Computed values

* Sc3N [R3m]: r2SCAN formation energy -1.08 eV atom⁻¹
* Zn3TeO6 [C2/c]: r2SCAN formation energy -1.47 eV atom⁻¹